DFT results

| compound | space group | case | method | remark | result |
|---|---|---|---|---|---|
| wurtzite GaN | - | As-on-N substitution complexed with a missing N atom (AsN–VN), N↑ − N↓ equivalent to 1 μB at q = +2 and 0 μB at q = +1 | HISS | one charge is never the lowest (negative U); this method missed its lab check | transition level above valence band (+2/+1) 0.87 eV; transition level below conduction band (+2/+1) 3.19 eV |
| wurtzite AlN | P63mc | Mg on Al's site next to Y on Al's site, charge +1, spin 1, about C1 symmetry, nucleus: Y with 5 N at 2.14 to 2.83 Å, part of the defect, 2.19 Å from the atom with the most spin | PBEsol on HSE06 geometries | the isotropic part lacks core polarization | isotropic ⁸⁹Y hyperfine coupling a 1.91 MHz; axial ⁸⁹Y hyperfine coupling b (A∥ = a + 2b) -6.30 MHz |